* Mn2AlCr3S8 in R-3m, no. 166: spin-polarised G₀W₀@HSE06 (with r2SCAN+U's spin-orbit coupling added) conduction band edge spin splitting (HSE06+G0W0 with SOC) 0.00 eV, Eg (HSE06+G0W0+SOC) 2.85 eV, HSE06+G0W0+SOC energy of the lowest empty d level relative to the conduction band minimum 0.00 eV
* FeIr4 in I4/m, no. 87, compare: elements: BEEF-vdW BEEF-vdW formation energy -0.060 eV/atom, σ(ΔEf) over the BEEF-vdW ensemble 0.028 eV/atom
* Co3SnB(3 1 0) slab in Pm-3m, no. 221: DFT-r2SCAN work function 4.7 eV
* Na3(BH4)2 in R-3m, no. 166: the RPA on a reaction (on r2SCAN's orbitals, with some energies from r2SCAN+rVV10) (remark: from its rivals) average H2 desorption energy for complete release (RPA) 1.09 eV per molecule